r2SCAN on r2SCAN+rVV10 geometries run on OH-terminated m-HfO2(-111) (terminal OH: 2.3 nm⁻², bridging OH: 2.3 nm⁻²), O atom (bonded to C and Si, and to Hf of the surface; one of 2 alike) of intact adsorbed SiPh(OMe)3, adsorbate coverage of 0.76 per nm² finished: Q_Bader of O (ground state) = -1.37 e, atoms-in-molecules (AIM) charge on O with the core vacancy present and its charge counted = -0.80 e, Bader electron gain ΔN of the adsorbate in response to core ionization (overestimates the transferred charge) = 0.16, range of initial-state O 1s core-level shifts among like atoms (max − min) = 0.15 eV